Simulation summary

crystal, system, functional, remark, result
bare Cu(111) slab, "bis(ethylcyclopentadienyl)ruthenium adsorbed on a full inhibitor layer of 1,2,4-triazole (bound by triazole → C2H2N3* + ½ H2; 5.4 per nm²), supercell area of 1.48 nm²", transition-state theory on rev-vdW-DF2//r²SCAN+rVV10, not checked against measurements; with estimated vibrations, molecular desorption activation energy from the local Arrhenius slope at 250 °C 0.67 eV; log10 of the first-order rate constant for molecular desorption in s⁻¹ at 150 °C 10.3; log10 of the first-order rate constant for molecular desorption in s⁻¹ at 250 °C 11.8; log10 of the first-order rate constant for molecular desorption in s⁻¹ at 350 °C 12.8
TiN(111) with θ(O) = 1 at the next N sites and θ(H) = 1/3 on top of the O, "reaction O-H* + Hf(NMe2)4 → O-Hf(NMe2)3* + HNMe2 (Hf(NMe2)4 = tetrakis(dimethylamido)hafnium) at a full inhibitor layer of 3-hexyne (bound by hexyne + H* → C6H11*; 3.1 per nm²), supercell area of 1.62 nm²", rev-vdW-DF2//r²SCAN+rVV10, "not checked against measurements; from a constrained structure, not a true saddle", apparent barrier (transition state vs. separated reactants) 5.41 eV; barrier height measured from the adsorbed state 6.01 eV
(2×2) oxygen-covered Ru(0001) surface (¼ ML in threefold hcp sites), "reaction Hf(MeCp)2Me(OMe) → Hf(MeCp)2(OMe)* + Me* (Hf(MeCp)2Me(OMe) = methoxo(methyl)bis(methylcyclopentadienyl)hafnium), at a gas pressure of 10 Pa, in a 1.01 nm² simulation cell", transition-state theory on optB88-vdW//r²SCAN+rVV10, "r2SCAN+rVV10 missed its lab check on sticking probabilities; a lower path may exist; crowded by its periodic images; the product can fall back, so it assumes a further step that takes 1 s", "log10 of net reaction events per site per second at 150 °C, disregarding competing reactions 4.1; log10 of net reaction events per site per second at 250 °C, disregarding competing reactions 4.1; log10 of net reaction events per site per second at 350 °C, disregarding competing reactions 4.0; log10 of net reaction events per site per second at 450 °C, disregarding competing reactions 2.0"
bare W(110) slab, "reaction [C11H26NSi]* + Hf(NMe2)4 → NMe2* + [C11H26NSi]Hf(NMe2)3* (Hf(NMe2)4 = tetrakis(dimethylamido)hafnium) at a full inhibitor layer of (dimethylamino)dimethyl(octyl)silane (bound by SiMe2(nOct)(NMe2) → SiC11H26N* + CH3*; 1.3 per nm²), at a gas pressure of 10 Pa, in a 1.48 nm² simulation cell", transition-state theory on r²SCAN+rVV10, "not checked against measurements; from a constrained structure, not a true saddle; with estimated vibrations", "log10 of the forward prefactor in s⁻¹ at 250 °C, with the adsorbed state as the initial state 8.5; log10 of the forward rate constant from the adsorbed state (s⁻¹) at 250 °C -15.8"
Si(110) covered by a monolayer of hydrogen (one atom bound to each uppermost Si), "reaction Si-H* + HfCl4 → Si-HfCl3* + HCl, at a gas pressure of 10 Pa, in a 1.25 nm² simulation cell", transition-state theory on HSE06-D3(BJ)//r²SCAN+rVV10, r2SCAN+rVV10 missed its lab check on sticking probabilities; with estimated vibrations, "log10 of net reaction events per site per second at 150 °C, disregarding competing reactions -18.6; log10 of net reaction events per site per second at 250 °C, disregarding competing reactions -15.1; log10 of net reaction events per site per second at 350 °C, disregarding competing reactions -12.7; log10 of net reaction events per site per second at 450 °C, disregarding competing reactions -10.9"
β-Si3N4(0001) covered with Cl (6.0 nm⁻²) and NH (6.0 nm⁻²), "bis(cyclopentadienyl)ruthenium adsorbed, supercell area of 1.50 nm²", transition-state theory on ωB97M-V//r²SCAN+rVV10, not checked against measurements, molecular desorption activation energy from the local Arrhenius slope at 250 °C 0.40 eV; log10 of the first-order rate constant for molecular desorption in s⁻¹ at 150 °C 11.4; log10 of the first-order rate constant for molecular desorption in s⁻¹ at 250 °C 12.3; log10 of the first-order rate constant for molecular desorption in s⁻¹ at 350 °C 12.9
"SiOCH, modeled as methylated amorphous SiO2 with 2.8 Si-CH3 and 1.4 OH per nm²", "reaction O-H* + Co(iPr-amd)2 → O-Co(iPr-amd)* + HiPr-amd (Co(iPr-amd)2 = bis(N,N'-diisopropylacetamidinato)cobalt) at a full inhibitor layer of (dimethylamino)trimethylsilane (bound by SiMe3(NMe2) + H* → SiC3H9* + C2H7N; 0.7 per nm²), supercell area of 1.45 nm²", ωB97M-V//r²SCAN+rVV10, not checked against measurements; its electronic state is in doubt; one patch of a glass that a learned potential made; the slab may have a lower form, E(adsorbed products) − E(separated reactants) -0.61 eV
amorphous HfO2 film surface with an areal OH density of 6.7/nm², "reaction O-H* + HfCl4 → O-HfCl3* + HCl at a full inhibitor layer of CF3C2H4SH (bound by CF3C2H4SH + OH* → C3H4SF3* + H2O; 3.3 per nm²), less one molecule per cell,, at a gas pressure of 10 Pa, in a 1.19 nm² simulation cell", transition-state theory on HSE06-D3(BJ)//r²SCAN+rVV10, not checked against measurements; one patch of a glass that a learned potential made; with estimated vibrations, "log10 of net reaction events per site per second at 150 °C, disregarding competing reactions 2.4; log10 of net reaction events per site per second at 250 °C, disregarding competing reactions 4.0; log10 of net reaction events per site per second at 350 °C, disregarding competing reactions 4.1"
wurtzite-type CoO(0001) surface with a bridging OH coverage of 5.7 nm⁻² (model of the native oxide of Co), "reaction O-H* + Ru(tmm)(CO)3 → O-Ru(CO)3(tmm·H)* (Ru(tmm)(CO)3 = tricarbonyl(trimethylenemethane)ruthenium) at a full inhibitor layer of aniline (bound by aniline + OH* → C6H6N* + H2O; 3.6 per nm²), less one molecule per cell,, at a gas pressure of 10 Pa, in a 1.40 nm² simulation cell", transition-state theory on optB88-vdW//r²SCAN+rVV10, "not checked against measurements; a higher saddle may lie on the way; an unconfirmed saddle; other bonds change too; the product can fall back, so it assumes a further step that takes 1 s; this method nearly closes the oxide's gap; with estimated vibrations", "log10 of net reaction events per site per second at 150 °C, disregarding competing reactions -10.9; log10 of net reaction events per site per second at 250 °C, disregarding competing reactions -11.5; log10 of net reaction events per site per second at 350 °C, disregarding competing reactions -11.8"
bare Mo(110) slab, "reaction C8H17S* → C8H16 + SH* at a full inhibitor layer of 1-octanethiol (bound by OctSH → C8H17S* + ½ H2; 5.9 per nm²), supercell area of 1.54 nm²", RPBE//r²SCAN+rVV10, r2SCAN+rVV10 missed its lab check on layers' densities and losses, reaction energy with products adsorbed 1.44 eV; ΔE_rxn (separated products) -0.88 eV; ΔE_des (gaseous product) -2.32 eV
"bare cubic TaN(100), distorted", "reaction Ru(EtCp)(dmpd) → Ru(EtCp)* + dmpd* (Ru(EtCp)(dmpd) = (2,4-dimethylpentadienyl)(ethylcyclopentadienyl)ruthenium), at a gas pressure of 10 Pa, in a 1.54 nm² simulation cell", transition-state theory on rev-vdW-DF2//r²SCAN+rVV10, this method missed its lab check on sticking probabilities; a higher saddle may lie on the way; a structure isn't fully relaxed; an unconfirmed saddle; crowded by its periodic images; its electronic state is in doubt; the adsorbed molecule has a nearly broken bond; the ideal slab's distortion is peculiar to this cell; with estimated vibrations, log10 of the forward rate constant from the adsorbed state (s⁻¹) at 250 °C -3.0
hydroxylated m-ZrO2(-111) with 4.5 bridging OH/nm², "reaction [C4H9S]* + MoO2Cl2 → Cl* + [C4H9S]MoO2Cl* at a full inhibitor layer of butanethiol (bound by BuSH + OH* → C4H9S* + H2O; 3.0 per nm²), at a gas pressure of 10 Pa, in a 1.33 nm² simulation cell", transition-state theory on rev-vdW-DF2//r²SCAN+rVV10, "not checked against measurements; from a constrained structure, not a true saddle; in the adsorbed product the ligand only bridges to the surface; no saddle was found; the product can fall back, so it assumes a further step that takes 1 s; with estimated vibrations", "log10 of net reaction events per site per second at 250 °C, disregarding competing reactions 1.6; log10 of net reaction events per site per second at 400 °C, disregarding competing reactions -0.1; log10 of net reaction events per site per second at 550 °C, disregarding competing reactions -2.7"